Q: What does r2SCAN+rVV10 give for atomic O adsorbed on dried amorphous SiO2, with strained, exposed Si and 1.4 free OH per nm² (coverage 0.69 per nm²) (remark: this method missed its lab check; one small patch, and a learned potential made the glass; the surface is metastable, as it has a lower form; a bond of the surface opens)?
A: The adsorption energy E_ads (negative = exothermic) is -2.49 eV and the E_ads (vs. ½ O2) is 0.34 eV.